AsTe2 (C2/m)
functional: r²SCAN
remark: doubtful: the cell's symmetry or starting geometry may have kept it from a lower structure
lattice constant a: 15.05 Å
lattice constant b: 4.062 Å
lattice constant c: 6.199 Å

Rh4Zn2SnSi (P4/mmm)
functional: r²SCAN
lattice constant a: 4.135 Å
lattice constant c: 6.498 Å

Cd2Sn2S3Te (P4mm)
functional: r²SCAN
lattice constant a: 4.085 Å
lattice constant c: 11.92 Å
density: 5.725 g/cm³
mean distance to the nearest neighbour: 2.713 Å
mean distance from S to its 6 nearest neighbours: 2.903 Å

iron digermanide (I4/mcm), Pb_Ge defect, substitution level 1/16
functional: r²SCAN
lattice constant a: 6.021 Å
lattice constant c: 4.961 Å
mean distance from the doped site to its 15 nearest neighbours: 3.011 Å
change in volume per atom: 4.306 %

PdNiGe (P4/nmm), Bi_Pd defect, substitution level 1/8
functional: r²SCAN
lattice constant a: 3.727 Å
lattice constant c: 6.166 Å
mean distance from the doped site to its 13 nearest neighbours: 2.988 Å
change in volume per atom: 5.764 %

stannite copper cadmium tin sulfide, Nb_Cd defect, substitution level 1/4
functional: r²SCAN
lattice constant a: 5.653 Å
lattice constant c: 10.70 Å
mean distance from the doped site to its 4 nearest neighbours: 2.314 Å
change in volume per atom: 0.722 %

Sc2GeSe4 (I41/amd), In_Ge defect, substitution level 1/4
functional: r²SCAN
lattice constant a: 8.004 Å
lattice constant c: 11.32 Å
mean distance from the doped site to its 4 nearest neighbours: 2.671 Å
change in volume per atom: 0.360 %

Mg4RhPd2Ag (R-3m)
functional: r²SCAN
lattice constant a: 4.478 Å
lattice constant c: 21.95 Å